First-principles data

At the PBE level, ReO3-type O<sub>3</sub>W (biaxially strained by -2% in the (110) plane) (remark: doubtful) shows a lowest optical phonon at the zone centre (negative if imaginary) of -291.8 cm⁻¹.

According to PBE+D3(BJ), epsilon-InSe has a lowest optical phonon at the zone centre (negative if imaginary) of 19.37 cm⁻¹.